(100) Sc4Pt5In surface (No. 123), terminated by 5 Pt over Sc4In by DFT (r2SCAN) => electron work function 5.0 eV
Nb2O2(SO4)3 (No. 33), Ti atom occupying a Nb lattice site (Ti_Nb), site 4a: 0.12 0.62 0.05 by hybrid DFT (HSE06) (remark: further charges may be stable) => transition level ε(+2/+1) measured from the VBM 1.27 eV, transition level ε(+2/+1) measured down from the CBM 3.47 eV, transition level ε(+1/-1) measured from the VBM 1.43 eV, transition level ε(+1/-1) measured down from the CBM 3.31 eV
(001) Ba3AlAs3 surface (No. 64), terminated by Ba over 2 Ba, from the bulk band edges by hybrid DFT (HSE06) => valence band maximum below the vacuum level 3.1 eV
(0001) Cu3Sn surface (No. 194), terminated by Cu3Sn over Cu3Sn by DFT (r2SCAN) => average surface stress (fxx + fyy)/2 (positive in tension) 3.7 N/m
LiSrBi (Pnma), (101) surface, ending in Li over Bi by r2SCAN+rVV10 => E_surf 0.8 J/m²
zinc telluride, Zn antisite on the Te site (Zn_Te) by hybrid DFT (HSE06) => transition level ε(+2/+1) measured from the VBM 0.83 eV, transition level ε(+2/+1) measured down from the CBM 1.49 eV, transition level ε(+1/0) measured from the VBM 1.27 eV, transition level ε(+1/0) measured down from the CBM 1.05 eV, transition level ε(0/-1) measured from the VBM 1.31 eV, transition level ε(0/-1) measured down from the CBM 1.01 eV
(100) L12 TaRh3 surface, terminated by half a plane of Rh over TaRh by DFT (r2SCAN) => electron work function 4.2 eV
RhAsO4 (I41md), (110) surface, ending in 2 O over RhAs, from the bulk band edges by DFT (r2SCAN) => valence band maximum below the vacuum level 6.4 eV
Li15Nb16O48 (No. 146) by DFT (r2SCAN) => ΔHf -2.8 eV atom⁻¹
UPtGe (Imm2), (001) surface, ending in 2 Ge over U by DFT (r2SCAN) => electron work function 4.8 eV
Ga2O3, Mg migration by the interstitial mechanism, β-phase, charge +2 by DFT (r2SCAN) (remark: this method missed its lab check) => diffusion barrier along [0 1 0] 0.62 eV
(101) C3H8Cl5N2NaO2Os surface (No. 2), terminated by H over O by r2SCAN+rVV10 => E_surf 0.2 J/m²
(10-17) CaLaPS surface (No. 160), terminated by half a plane of Ca over P, from the bulk band edges by r2SCAN+rVV10 => EA 2.9 eV
Ba3Lu2O6 (No. 139) by DFT (r2SCAN) => volume 18 Å^3/atom
BiMg2O2(PO4) (No. 62), Sn atom occupying a Bi lattice site (Sn_Bi) by r2SCAN with HSE06 band edges => number of unpaired electrons in the +1 charge state 0.00, number of unpaired electrons in the 0 charge state 1, number of unpaired electrons in the -1 charge state 0.00
AlB2-type yttrium disilicide, dilute solid solution of arsenic by DFT (r2SCAN) (remark: it replaces Si) => dissolution energy at saturation 1.71 eV, volume change ΔV 9.5 Å³ per solute atom, strongest solute–vacancy binding energy among neighboring sites 0.46 eV